DFT results

[DFT-r2SCAN] Al2O3 (R-3c), corundum-type structure, in hydrostatic tension: minimum phonon frequency over q-points commensurate with a small supercell at an average linear strain of 6% (excluding acoustic modes at Γ, imaginary given as negative) = 4.49 THz, minimum phonon frequency over q-points commensurate with a small supercell at an average linear strain of 8% (excluding acoustic modes at Γ, imaginary given as negative) = 3.26 THz
[DFT-r2SCAN] AlNi (No. 221), under equibiaxial tensile strain in the (100) plane, relaxed along the normal: minimum phonon frequency over q-points commensurate with a small supercell at a biaxial strain of 4% (excluding acoustic modes at Γ, imaginary given as negative) = 2.48 THz, minimum phonon frequency over q-points commensurate with a small supercell at a biaxial strain of 6% (excluding acoustic modes at Γ, imaginary given as negative) = 1.50 THz